First-principles data

Q: What does HSE give for L12 VPt3 (311) (film 5.8 angstroms in thickness) (remark: doubtful: it includes the strain energy of another functional's geometry)?
A: The surface energy γ is 2.3 J m⁻².